At the MACE-MPA-0 (machine-learned potential) level, TiVSi4 (space group Amm2, no. 38) shows a G_VRH of 89.15 GPa and an E_Hill of 216.4 GPa.

At the MACE-MPA-0 (machine-learned potential) level, Ti4N4SO (space group Cm, no. 8) shows a G_VRH of 21.84 GPa, an E_Hill of 57.61 GPa and a highest zone-center phonon frequency of the computed cell of 716.8 cm⁻¹.

At the SevenNet-0 (machine-learned potential) level, ordered Sn0.25Si0.25Ge0.5O2 (space group P-1, no. 2) shows a G_VRH of 118.2 GPa, an E_Hill of 299.2 GPa, a highest zone-center phonon frequency of the computed cell of 801.8 cm⁻¹, a ΔE_mix vs. C2/m SnGe3O8 and C2/m SnSi3O8 of 9.851 meV per atom, a polycrystalline Poisson's ratio ν (Hill average) of 0.266 and a polycrystalline longitudinal sound velocity of 7.967 km s⁻¹.

According to PBEsol, Sn2GeSeTe2 (space group P3m1, no. 156) has a G_VRH of 27.96 GPa, an E_Hill of 68.94 GPa, a single-crystal elastic constant C11 of 90.24 GPa and a single-crystal elastic constant C12 of 22.02 GPa.